2H-NbS<sub>2</sub>, point defect W<sub>Nb</sub>, 1 in 8 | rev-vdW-DF2 | DOS within ~0.4 eV of E<sub>F</sub> 0.653 states/eV per atom
BaAg2Ge2 [I4/mmm], (100) surface, 9.1 Å film | GGA-PBEsol | work function φ 3.74 eV
ordered Ga<sub>0.8</sub>Al<sub>0.2</sub>Sb [I-4m2, #119], (100) facet, 4.3 Å film | GGA-PBEsol | calculated band gap 0.88 eV [observed: Ga0.8Al0.2Sb (alloy, F-43m): band gap = 0.94 eV (300 K, cast ingot, p-type 8.6e17 to 2.8e18 cm-3, optical)]
SnMoO<sub>4</sub> [I4<sub>1</sub>md, #109], point defect Ta<sub>Mo</sub>, 1 in 4 | r²SCAN (remark: not the ground state) | a 6.674 Å | unit cell dimension c 6.401 Å | mean dopant-site bond length (CN = 6) 1.997 Å | per-atom volume change ΔV/V<sub>0</sub> 0.906 %
LaZn<sub>2</sub>GaGe [Imm2, #44], (010) facet, 6.4 Å film | GGA-PBEsol | surface formation energy 1.05 J/m²
ordered Ga<sub>0.4</sub>Al<sub>0.6</sub>P<sub>0.2</sub>As<sub>0.8</sub> [Imm2, #44], point defect Al<sub>Ga</sub><sup>0</sup> (next to 4 As), 30-atom cell, from the pure elements | HSE (remark: doubtful: it includes the strain energy of another functional's geometry) | E<sub>f</sub> -0.35 eV
AgNbS3 [Cmcm] | r²SCAN | D<sub>calc</sub> 5.294 g/cm3 | average nearest-neighbour interatomic distance 2.491 Å | a 3.390 Å | b lattice parameter 14.11 Å | unit cell dimension c 7.789 Å | average distance between S and its 3 nearest neighbours 2.539 Å
RuCo<sub>4</sub>Ni<sub>2</sub> [I4mm, #107], (100) facet, 5.0 Å film | GGA-PBEsol | calculated band gap 0.00 eV
CrPt6Sb [P4/mmm], neutral Pt vacancy (next to 8 Pt and 4 Sb), 32-atom cell, from the pure elements | GGA-PBEsol | E<sub>f</sub> 0.14 eV
LaCN<sub>2</sub>F [P2<sub>1</sub>/m, #11] | GGA-PBEsol | K<sub>0</sub> 93 GPa
PtTe, (101) film, about 14 Å thick | HSE | ionisation energy 5.04 eV
Ti9Ge2Te16 [C2/m], middle pair | MACE-MPA-0 (machine-learned potential) (remark: doubtful: it includes the strain energy of another functional's geometry) | E(pair) − E(isolated defects) -0.122 eV
Hf<sub>2</sub>NbTe<sub>6</sub> [C2/m, #12] | optB88-vdW | calculated band gap 0.00 eV
Ba<sub>3</sub>Ca<sub>3</sub>As<sub>2</sub>P<sub>4</sub> [P-62m, #189], point defect As<sub>i</sub><sup>0</sup>, 36-atom cell, from the pure elements | GGA-PBEsol | E<sub>f</sub> 0.94 eV
Pd<sub>4</sub>Ag<sub>3</sub>Ga [I4/mmm, #139], (100) facet, 10.4 Å film | r²SCAN | average nearest-neighbour interatomic distance 2.649 Å | slab thickness between the outermost nuclei 9.228 Å | smallest interatomic separation 2.532 Å
HgZn<sub>2</sub>Te<sub>3</sub> [Cc, #9], point defect Cu<sub>Zn</sub> (site 2 of 2), 1 in 12 | r²SCAN | calculated widest DOS gap near the Fermi level E<sub>F</sub> 0.833 eV | calculated HOMO-LUMO gap 0.000 eV
IrB<sub>3</sub> [P6<sub>3</sub>/mmc, #194], (11-20) facet, 5.8 Å film | HSE (remark: doubtful: it includes the strain energy of another functional's geometry) | surface formation energy 1.99 J/m²
BaAl<sub>4</sub> [I4/mmm, #139] | r²SCAN | DOS within ~0.4 eV of E<sub>F</sub> 0.261 states/eV per atom
Sc<sub>3</sub>Te<sub>4</sub> [C2/m, #12], (110) facet, 3.9 Å film | HSE12 | calculated band gap 0.00 eV
La<sub>2</sub>YPt<sub>4</sub>Ga<sub>3</sub> [C222, #21], point defect Ga<sub>Pt</sub><sup>0</sup> (site 3 of 3), 30-atom cell | GGA-PBEsol | DOS within ~0.4 eV of E<sub>F</sub> 0.643 states/eV per atom
ordered Mg<sub>0.5</sub>Cd<sub>0.25</sub>Hg<sub>0.25</sub>Te [P3m1, #156], (11-20) facet, 11.4 Å film | vdW-DF2 | electron affinity χ 3.84 eV
BaCaCdSb<sub>2</sub> [Cmc2<sub>1</sub>, #36] | HSE12s | calculated direct gap E<sub>g</sub>,dir 1.013 eV
Zr<sub>2</sub>MoAu [P4/mmm, #123] | GGA-PBEsol | heat of formation -0.36 eV per atom
LuScV3O8 [Cm] | r²SCAN | atomic volume 11.3 Å^3/atom